Simulation summary

compound  symmetry  case  theory  remark  result
AlGaPAs  P3m1  Te substitutional on P, on 1 of 9 sublattice sites  PBEsol+D3  doubtful: it includes the strain energy of another functional's geometry  energy of substitution 1.12 eV
Ba2Pd4ZnAs3  P-4m2  -  GGA-PBEsol  -  density of states within about 0.4 eV of the Fermi energy 0.497 states/eV per atom
Ba2Au2Sn  Immm  (100) surface, 4.8 Å film  HSEsol  -  calculated smallest direct gap 0.466 eV
(11-20)-oriented NiAs-type titanium(II) selenide surface  P63/mmc  6.7 Å thick film  r2SCAN+SOC  -  density of states within about 0.2 eV of the Fermi energy 0.658 states/eV per atom